First-principles data

half-Heusler IrMnSb by RPBE → density of states within about 0.4 eV of the Fermi level 0.461 states/eV per atom, spin polarisation near the Fermi level 43.25 %, largest spin moment on one atom 3.278 μB
chalcopyrite-type zinc tin antimonide(110), d_slab = 8.9 Å by HSE03 → computed band gap 0.38 eV; vs measured: bulk ZnSnSb2 (chalcopyrite, I-42d): band gap 0.4 eV (298 K)
Li2CdZnP2 (R3m), Al(Zn), +2% biaxial strain in the (0001) plane (cubic {111}), 1 in 4 substituted by AM05 (remark: doubtful) → substitution energy 0.78 eV
C40 NbSi2 (P6222), (0001) surface, 10.9 Å film by DFT (LDA) → density of states within about 0.2 eV of the Fermi level 0.789 states/eV per atom